Simulation summary

Mg3(TeO3)2Cl2 (space group C2/m) | r²SCAN+rVV10 shifted to the HSE06 gap | absorption threshold for vertical transitions at α = 1 μm⁻¹ 5.01 eV | calculated absorption onset energy minus bandgap 0.21 eV | absorption threshold for vertical transitions at α = 10 μm⁻¹ 5.37 eV | absorption coefficient at 589 nm from direct transitions 0.00 per μm | limiting efficiency of a 0.5-micrometre-thick solar cell based on the direct absorption spectrum 0.0 %
C9H13NO2S (space group P21) | r²SCAN+rVV10 shifted to the HSE06 gap | absorption threshold for vertical transitions at α = 1 μm⁻¹ 5.03 eV | calculated absorption onset energy minus bandgap 0.00 eV | absorption threshold for vertical transitions at α = 10 μm⁻¹ 5.08 eV | absorption coefficient at 589 nm from direct transitions 0.00 per μm | limiting efficiency of a 0.5-micrometre-thick solar cell based on the direct absorption spectrum 0.0 %
Sm2Te4O11 (space group C2/c) | r²SCAN shifted to the HSE06 gap (remark: 4f levels left out) | absorption threshold for vertical transitions at α = 1 μm⁻¹ 4.80 eV | calculated absorption onset energy minus bandgap 0.15 eV | absorption threshold for vertical transitions at α = 10 μm⁻¹ 4.91 eV | absorption coefficient at 589 nm from direct transitions 0.00 per μm | limiting efficiency of a 0.5-micrometre-thick solar cell based on the direct absorption spectrum 0.0 %
C10H13NO3 (space group P-1) | r²SCAN+rVV10 shifted to the HSE06 gap | absorption threshold for vertical transitions at α = 1 μm⁻¹ 3.43 eV | calculated absorption onset energy minus bandgap 0.03 eV | absorption threshold for vertical transitions at α = 10 μm⁻¹ 3.51 eV | absorption coefficient at 589 nm from direct transitions 0.00 per μm | limiting efficiency of a 0.5-micrometre-thick solar cell based on the direct absorption spectrum 1.6 %